DFT results

Q: What does ωB97X-D3(BJ) give for the transition state of the gas-phase oxidative addition Rh(Me-amd)(CO)2 + HI → RhH(Me-amd)I(CO)2 (singlet path; Me-amd: N,N'-dimethylacetamidinate)?
A: The bond-breaking I···H distance is 1.93 angstrom, the Mayer bond order for the I-H bond being cleaved is 0.43, the d(Rh–I) of the forming bond is 2.88 angstrom, the Mayer bond order of the developing rhodium–iodine bond is 0.61, the d(Rh–H) of the forming bond is 1.62 angstrom and the Mayer bond order of the developing rhodium–hydrogen bond is 0.52.

Q: What does ωB97X-D3(BJ) give for the reactant complex of the gas-phase oxidative addition RhH(PF3)3 + HI → RhH2I(PF3)3 (singlet)?
A: The I–H separation for the bond that undergoes scission in the reaction is 1.61 angstrom, the Mayer bond order (MBO) of the I–H bond cleaved during the reaction is 0.96, the r(Rh–I) for the bond made in the reaction is 2.72 angstrom, the Mayer bond order of the Rh–I bond formed in the reaction is 0.53, the r(Rh–H) for the bond made in the reaction is 3.43 angstrom and the Mayer bond order of the Rh–H bond formed in the reaction is 0.00.